ωB97M-V//r2SCAN+rVV10 gives the reaction Ru(chd)(CO)3 → Ru(chd)(CO)2* + CO (Ru(chd)(CO)3 = tricarbonyl(1,3-cyclohexadiene)ruthenium) at a full inhibitor layer of bis(dimethylamino)dimethylsilane (bound by SiMe2(NMe2)2 + H* → SiC4H12N* + C2H7N; 2.1 per nm²) on amorphous SiO2 with 4.1×10¹⁴ OH/cm² (supercell area of 1.45 nm²) (remark: not checked against measurements; one patch of a glass that a learned potential made; the slab has a lower form) an E_TS − E(separated reactants) of 1.13 eV, an activation barrier relative to the adsorbed state of 1.94 eV, a shift of the transition-state energy by the inhibitor, inhibited less uninhibited surface, each at its best site of 0.54 eV, a reaction energy from the separated reactants to the adsorbed products of 0.75 eV and an overall reaction energy, separated reactants to separated products of 0.82 eV.